Task: estimate the r²SCAN+rVV10 with HSE06 band edges result for N on Te's site in InSiTe3 (C2/m) (site 8j at 0.24 0.17 0.74, in the growth that favours it most).
Answer: ΔH_f (E_F = E_VBM + E_g/2) 3.44 eV